HSE06 ΔSCF on r2SCAN geometries gives an In atom (with a share of the trapped electrons; neighbours O at 2.09, 2.19, 2.26 and 2.32 Å; nearest metal Ga at 2.65 Å; 1.73 Å from the defect) at an O vacancy (charge 0; the missing O was bonded to 1 In and 2 Ga; nearest metals Ga at 1.5 Å, In at 1.7 Å, Ga at 2.9 Å, In at 3.0 Å and Zn at 3.2 Å) in non-crystalline In–Ga–Zn oxide with [In]:[Ga]:[Zn] = 4:2:3 (remark: not checked against measurements; a learned potential made the glass) an In 3d XPS binding energy shift vs. the mean over In atoms in the defect-free film of -0.43 eV. r2SCAN ΔSCF predicts that Pt on In's site in bixbyite In2O3 (space group Ia-3) (charge +1, on the In site with 6 O at 2.18 Å, atom: In with 6 O at 2.12 to 2.22 Å, 3.8 Å from the defect) (remark: such values missed their lab check, which had only other elements) has an indium 3d core-electron binding energy minus its value at the same site in the defect-free lattice of 0.35 eV, an In 3d core-level shift with respect to the site-averaged pristine bulk value of 0.36 eV, an initial-state In 3d binding-energy shift with respect to the corresponding site in the pristine crystal of 0.38 eV and a final-state term of the In 3d CLS (referenced to the equivalent site in the defect-free bulk) of -0.03 eV. r2SCAN ΔSCF gives an In atom (with a share of the trapped electrons; neighbours O at 2.11, 2.16, 2.20 and 2.42 Å; nearest metal In at 2.92 Å; 1.77 Å from the defect) at an O vacancy (charge 0; the missing O was bonded to 3 In and 1 Zn; nearest metals In at 1.7 Å, In at 1.8 Å, In at 2.7 Å, Zn at 2.7 Å and In at 3.6 Å) in amorphous In-Ga-Zn oxide (In:Ga:Zn = 5:1:3) (remark: not checked against measurements; a learned potential made the glass) an In 3d XPS binding energy shift vs. the mean over In atoms in the defect-free film of -0.17 eV. PBEsol ΔSCF on HSE06 geometries gives an In atom (bonded to 6 O at 2.03 to 2.48 Å; 3.9 Å from the defect's centre; 3.6 Å into the amorphous InGa3Zn2O8 from the interface) at C on O's site with added H (charge +3; 0.7 Å into the amorphous InGa3Zn2O8 from the interface) in a stack of amorphous InGa3Zn2O8 with an amorphous HfO2 overlayer (remark: atoms' shifts narrowly missed their lab check; one small model of the interface; includes a wider rearrangement of the stack; atoms move off their sites; a lower structure may be missing) a ΔE_B(In 3d) referenced to the average line position inside the a-InGa3Zn2O8 layer without the defect of 0.39 eV, an In 3d core-level shift in the initial-state approximation, relative to the average for atoms inside the amorphous InGa3Zn2O8 in the absence of the defect of 0.41 eV and a ΔBE(In 3d), final-state component, w.r.t. avg. BE inside defect-free a-InGa3Zn2O8 of -0.02 eV. HSE06 ΔSCF on r2SCAN geometries predicts that an In atom (with a share of the trapped electrons; neighbours O at 2.13, 2.16, 2.17 and 2.39 Å; nearest metal Zn at 2.88 Å; 1.91 Å from the defect) at an O vacancy (charge 0; the missing O was bonded to 2 In and 2 Zn; nearest metals Zn at 1.6 Å, In at 1.9 Å, In at 2.2 Å, Zn at 2.4 Å and In at 3.5 Å) in amorphous In-Ga-Zn oxide (In:Ga:Zn = 2:1:1) (remark: not checked against measurements; a learned potential made the glass) has an In 3d XPS binding energy shift vs. the mean over In atoms in the defect-free film of 0.04 eV. LAK ΔSCF on r2SCAN geometries predicts that an In atom (with a share of the trapped electrons; neighbours O at 2.16, 2.23, 2.24, 2.31 and 2.34 Å; nearest metal In at 2.96 Å; 2.6 Å from the defect) at interstitial H (charge -1; as a hydroxyl; nearest metals Zn at 2.4 Å, Zn at 2.4 Å, In at 2.6 Å, In at 2.7 Å and In at 2.9 Å) in non-crystalline In–Ga–Zn oxide with [In]:[Ga]:[Zn] = 3:1:2 (remark: not checked against measurements; a learned potential made the glass; the structure isn't a minimum in HSE06; it may ionize in a larger cell; metals trap two of the electrons, and in HSE06 such forms are almost never as stable as charge +1; includes a lasting rearrangement of the glass; without the cell's charged background, about 0.2 eV higher per unit of positive charge) has an In 3d XPS binding energy shift vs. the mean over In atoms in the defect-free film of -0.04 eV. r2SCAN ΔSCF predicts that an In atom (with a share of the trapped electrons; neighbours O at 2.18, 2.19, 2.31 and 2.32 Å; nearest metal In at 2.89 Å; 3.76 Å from the defect) at interstitial H (charge -1; as a hydroxyl; nearest metals Ga at 2.3 Å, Zn at 2.4 Å, Zn at 2.5 Å, Zn at 2.5 Å and In at 3.1 Å) in non-crystalline In–Ga–Zn oxide with [In]:[Ga]:[Zn] = 1:1:2 (remark: not checked against measurements; a learned potential made the glass; it may ionize in a larger cell; metals trap two of the electrons, and in HSE06 such forms are almost never as stable as charge +1; without the cell's charged background, about 0.2 eV higher per unit of positive charge) has an In 3d XPS binding energy shift vs. the mean over In atoms in the defect-free film of -0.63 eV. HSE06 ΔSCF on r2SCAN geometries gives an In atom (with a share of the trapped electrons; neighbours O at 2.08, 2.11 and 2.27 Å; nearest metal Ga at 2.65 Å; 1.47 Å from the defect) at an O vacancy holding one H (charge -1; as H on metal; the missing O was bonded to 1 In and 2 Ga; nearest metals In at 1.5 Å, Ga at 1.7 Å, Ga at 2.7 Å, Ga at 3.5 Å and In at 3.7 Å) in a-In-Ga-O (cation ratio In:Ga = 1:1) (remark: not checked against measurements; a learned potential made the glass; metals trap two of the electrons, and in HSE06 such forms are almost never as stable as charge +1; without the cell's charged background, about 0.2 eV higher per unit of positive charge) an In 3d XPS binding energy shift vs. the mean over In atoms in the defect-free film of -0.33 eV. HSE06 ΔSCF on r2SCAN geometries predicts that an In atom (neighbours O at 2.09, 2.11, 2.12, 2.12 and 2.24 Å; nearest metal Zn at 2.98 Å) in amorphous InGaZnO4 with a low mass density of 4.75 g cm⁻³ (non-defective cell, melt-quench realization 2) (remark: not checked against measurements; a learned potential made the glass) has an In 3d XPS binding energy shift vs. the mean over In atoms in the defect-free film of 0.06 eV. r2SCAN ΔSCF gives a metal with a share of the trapped electrons at interstitial H (charge -1; with two electrons trapped on metals) in amorphous In-Ga-Zn oxide (In:Ga:Zn = 1:1:4) (remark: not checked against measurements; a learned potential made the glass; without the cell's charged background, about 0.2 eV higher per unit of positive charge; some sites may ionize in a larger cell; some sites aren't minima in HSE06; some sites include a lasting rearrangement of the glass; most sites are probably less stable than at charge +1) a site-averaged In 3d CLS (16 In sites, site BE minus mean In BE in the defect-free film) of -0.49 eV, an In 3d BE shift vs. the defect-free film's In mean (lowest of 16 In sites) of -0.77 eV, a XPS binding-energy shift of In 3d from the indium average in the defect-free film (highest value among 16 sites where the probed atom is In) of -0.14 eV, a ΔE_B(In 3d) relative to the In average in the defect-free film (mean of the 8 sites coordinated to 3 O) of -0.47 eV and a ΔE_B(In 3d) relative to the In average in the defect-free film (mean of the 7 sites coordinated to 4 O) of -0.52 eV. r2SCAN ΔSCF predicts that an In atom (with a share of the trapped electrons; neighbours O at 2.12, 2.14, 2.23 and 2.33 Å; nearest metal Zn at 2.57 Å; 2.33 Å from the defect) at interstitial H (charge -1; as a hydroxyl; nearest metals In at 2.3 Å, Zn at 2.4 Å, In at 2.6 Å, In at 2.7 Å and In at 3.4 Å) in non-crystalline In–Ga–Zn oxide with [In]:[Ga]:[Zn] = 4:1:1 (remark: not checked against measurements; a learned potential made the glass; it may ionize in a larger cell; metals trap two of the electrons, and in HSE06 such forms are almost never as stable as charge +1; includes a lasting rearrangement of the glass; without the cell's charged background, about 0.2 eV higher per unit of positive charge) has an In 3d XPS binding energy shift vs. the mean over In atoms in the defect-free film of -0.70 eV. r2SCAN ΔSCF predicts that an In atom (neighbours O at 2.09, 2.13, 2.19, 2.22, 2.33 and 2.36 Å; nearest metal Ga at 3.24 Å) in non-crystalline In–Ga–Zn oxide with [In]:[Ga]:[Zn] = 2:1:3 (non-defective cell, melt-quench realization 1) (remark: not checked against measurements; a learned potential made the glass) has an In 3d XPS binding energy shift vs. the mean over In atoms in the defect-free film of 0.08 eV. r2SCAN ΔSCF gives a metal with a share of the trapped electrons at interstitial H (charge -1; with two electrons trapped on metals) in amorphous In-Ga oxide (In:Ga = 2:1) (remark: not checked against measurements; a learned potential made the glass; without the cell's charged background, about 0.2 eV higher per unit of positive charge; some sites may ionize in a larger cell; some sites aren't minima in HSE06; some sites include a lasting rearrangement of the glass; most sites are probably less stable than at charge +1) a site-averaged In 3d CLS (11 In sites, site BE minus mean In BE in the defect-free film) of -0.43 eV, an In 3d BE shift vs. the defect-free film's In mean (lowest of 11 In sites) of -0.97 eV and a XPS binding-energy shift of In 3d from the indium average in the defect-free film (highest value among 11 sites where the probed atom is In) of -0.09 eV. LAK ΔSCF on r2SCAN geometries gives an In atom (with a share of the trapped electrons; neighbours O at 2.06, 2.15, 2.30 and 2.40 Å; H at 1.75 Å; nearest metal Ga at 3.24 Å; 1.75 Å from the defect) at an O vacancy holding one H (charge -1; as H on metal; the missing O was bonded to 3 In; nearest metals Ga at 1.6 Å, In at 2.1 Å, In at 2.1 Å, In at 2.2 Å and In at 3.9 Å) in non-crystalline In–Ga–Zn oxide with [In]:[Ga]:[Zn] = 10:1:1 (remark: not checked against measurements; a learned potential made the glass; it may ionize in a larger cell; metals trap two of the electrons, and in HSE06 such forms are almost never as stable as charge +1; without the cell's charged background, about 0.2 eV higher per unit of positive charge) an In 3d XPS binding energy shift vs. the mean over In atoms in the defect-free film of -0.06 eV. LAK ΔSCF on r2SCAN geometries gives an In atom (with a share of the trapped electrons; neighbours O at 2.16, 2.28, 2.31 and 2.38 Å; nearest metal In at 2.89 Å; 5.52 Å from the defect) at interstitial H (charge -1; as a hydroxyl; nearest metals Ga at 2.3 Å, Zn at 2.5 Å, Ga at 2.6 Å, In at 2.8 Å and In at 2.8 Å) in non-crystalline In–Ga–Zn oxide with [In]:[Ga]:[Zn] = 3:2:1 (remark: not checked against measurements; a learned potential made the glass; metals trap two of the electrons, and in HSE06 such forms are almost never as stable as charge +1; includes a lasting rearrangement of the glass; without the cell's charged background, about 0.2 eV higher per unit of positive charge) an In 3d XPS binding energy shift vs. the mean over In atoms in the defect-free film of 0.00 eV. HSE06 ΔSCF on r2SCAN geometries predicts that a phosphorus monovacancy in zinc-blende indium(III) phosphide (charge +1, atom: In with 3 P at 2.51 Å, 2.9 Å from the defect) (remark: such values missed their lab check, which had only other elements; one k-point can split like atoms by about 0.3 eV) has an In 3d core-electron binding energy shift (ΔCEBE) relative to the pristine lattice of 0.78 eV. r2SCAN ΔSCF gives an In atom (neighbours O at 2.04, 2.10, 2.17 and 2.33 Å; H at 1.80 and 2.35 Å; nearest metal Zn at 2.98 Å; 1.8 Å from the defect) at an O vacancy holding two H (charge 0; as two H on metals; the missing O was bonded to 3 In; nearest metals In at 2.0 Å, In at 2.3 Å, In at 2.8 Å, Zn at 3.5 Å and Zn at 3.6 Å) in a-In-Zn-O (cation ratio In:Zn = 1:5) (remark: not checked against measurements; a learned potential made the glass) an In 3d XPS binding energy shift vs. the mean over In atoms in the defect-free film of -0.01 eV. HSE06 ΔSCF on r2SCAN geometries gives an In atom (neighbours O at 2.05, 2.08, 2.16, 2.19 and 2.21 Å; nearest metal In at 3.04 Å; 2.76 Å from the defect) at an O vacancy (charge +2; the missing O was bonded to 3 In; nearest metals In at 2.2 Å, In at 2.2 Å, In at 2.8 Å, In at 3.3 Å and In at 3.6 Å) in a-In-Zn-O (cation ratio In:Zn = 2:1) (remark: not checked against measurements; a learned potential made the glass; includes a lasting rearrangement of the glass; without the cell's charged background, about 0.2 eV higher per unit of positive charge) an In 3d XPS binding energy shift vs. the mean over In atoms in the defect-free film of 0.42 eV. r2SCAN ΔSCF on HSE06 geometries predicts that an In atom (bonded to 5 O at 2.12 to 2.19 Å and 1 F at 2.36 Å; bonded to the added F; 1.8 Å into the amorphous InGaZnO4 from the interface) at an O vacancy with added 2 F (charge 0; 1.5 Å into the amorphous InGaZnO4 from the interface) in a stack of model 2 of an amorphous SiO2 film on amorphous InGaZnO4 (remark: atoms' shifts narrowly missed their lab check; one small model of the interface; includes a wider rearrangement of the stack) has a ΔE_B(In 3d) referenced to the average line position inside the a-InGaZnO4 layer without the defect of 0.73 eV. r2SCAN ΔSCF on HSE06 geometries gives an In atom (bonded to 4 O at 2.00 to 2.09 Å; 3.4 Å into the amorphous In2O3 from the interface) in a stack of amorphous In2O3 with an amorphous HfO2 overlayer (remark: atoms' shifts narrowly missed their lab check; one small model of the interface) an In 3d CLS vs. mean BE inside a-In2O3 of 0.18 eV. HSE06 ΔSCF on r2SCAN geometries predicts that gallium on the arsenic site in CuAu-type In0.5Ga0.5As (In and Ga in alternate (001) planes (the real alloy is mostly random), charge 0, atom: In with 3 As at 2.61 to 2.74 Å and 1 Ga at 2.75 Å, 2.7 Å from the defect) (remark: such values missed their lab check, which had only other elements; one k-point can split like atoms by about 0.3 eV) has an In 3d core-electron binding energy shift (ΔCEBE) relative to the pristine lattice of -0.05 eV. LAK ΔSCF on r2SCAN geometries gives an In atom (neighbours O at 2.13, 2.13, 2.14 and 2.22 Å; H at 1.75 Å; nearest metal In at 3.31 Å; 1.75 Å from the defect) at interstitial H (charge -1; as H on metal; nearest metals In at 1.8 Å, Ga at 2.7 Å, In at 2.9 Å, Ga at 3.3 Å and Ga at 3.7 Å) in amorphous In-Ga-Zn oxide (In:Ga:Zn = 2:2:1) (remark: not checked against measurements; a learned potential made the glass; usually not the lowest form at this charge; includes a lasting rearrangement of the glass; without the cell's charged background, about 0.2 eV higher per unit of positive charge) an In 3d XPS binding energy shift vs. the mean over In atoms in the defect-free film of -0.66 eV. LAK ΔSCF on r2SCAN geometries gives an In atom (neighbours O at 2.10, 2.11, 2.17, 2.18, 2.22 and 2.49 Å; nearest metal Ga at 2.99 Å) in non-crystalline In–Ga–Zn oxide with [In]:[Ga]:[Zn] = 2:3:1 (non-defective cell, melt-quench realization 1) (remark: not checked against measurements; a learned potential made the glass) an In 3d XPS binding energy shift vs. the mean over In atoms in the defect-free film of 0.15 eV. r2SCAN ΔSCF predicts that an In atom (with a share of the trapped electrons; neighbours O at 2.08, 2.13 and 2.26 Å; nearest metal Ga at 2.59 Å; 3.59 Å from the defect) at interstitial H (charge -1; as a hydroxyl; nearest metals In at 2.6 Å, In at 2.7 Å, Ga at 2.9 Å, Ga at 3.0 Å and Ga at 3.2 Å) in a-In-Ga-O (cation ratio In:Ga = 1:2) (remark: not checked against measurements; a learned potential made the glass; metals trap two of the electrons, and in HSE06 such forms are almost never as stable as charge +1; includes a lasting rearrangement of the glass; without the cell's charged background, about 0.2 eV higher per unit of positive charge) has an In 3d XPS binding energy shift vs. the mean over In atoms in the defect-free film of -0.72 eV.